At the DFT-r2SCAN level, Heusler Ru2MnSi [Fm-3m, No. 225] (remark: metallic, and in good metals electrons carry most of the heat) shows an electronic thermal conductivity at 300 K from the Wiedemann–Franz law (PBEsol) of 21 W/mK, a B/G ratio of 1.79, a compressional wave velocity of 6.95 km s⁻¹, a shear-wave speed c_s of 3.93 km s⁻¹, an average speed of sound of 4.38 km s⁻¹, a Debye temperature θ_D of 558 K and an amorphous limit of the lattice thermal conductivity of 1.5 W/mK.

According to DFT-r2SCAN, Ta2Nb5Ir [I4/mmm] has a Nb–Ir nearest-neighbor distance of 2.81 Å, a smallest niobium–niobium separation d_min of 2.81 Å and a Ta–Nb nearest-neighbor distance of 2.82 Å.

At the r2SCAN+rVV10 level, La7RhBr12 [R-3] shows a formation energy from the elements of -1.92 eV per atom.

At the DFT-r2SCAN level, ZrPtCuAl [F-43m, No. 216] shows a Cu–Al nearest-neighbor distance of 2.74 Å, a Pt–Al nearest-neighbor distance of 2.74 Å and a Zr–Pt nearest-neighbor distance of 2.74 Å.

According to DFT-r2SCAN, monoclinic tripotassium hexacyanoferrate [P2_1/c, No. 14] has an electron density-of-states effective mass of 7.4 mₑ, a N_c at 300 K of 5.1e+20 cm^-3, an energy separation to the next conduction band of the same spin of 0.00 eV, an energy of the opposite-spin conduction band minimum above the CBM of 3.22 eV, an effective mass (holes) of 26 mₑ and an effective hole mass for density of states calculations of 11 mₑ.

At the r2SCAN+U level, Rb2MnV2O7 [P42/mnm] shows an electron density-of-states effective mass of 19 mₑ, a N_c at 300 K of 2.1e+21 cm^-3, an energy separation to the next conduction band of the same spin of 0.00 eV, an effective hole mass for density of states calculations of 28 mₑ, a N_v at 300 K of 3.7e+21 cm^-3 and a VB1–VB2 splitting in the spin channel of the VBM of 0.00 eV.

At the r2SCAN+rVV10 level, the 119Sn Mössbauer spectrum of Sn5BiSb4 [I4/mmm] shows a mean isomer shift δ with respect to CaSnO3 or SnO2 of 2.53 mm/s.

According to DFT-r2SCAN, Mg3TiPt4 [Pmma, No. 51] has a plasma energy of 4.30 eV, a Fermi-surface rms average of v_F of 5.51 ×10⁵ m/s, a ρ·λ of 15.8 ×10⁻¹⁶ Ω m², a lowest free-carrier plasma energy of 3.44 eV, a largest principal plasma frequency of 4.83 eV and a resistivity × MFP along the best axis of 12.4 ×10⁻¹⁶ Ω m².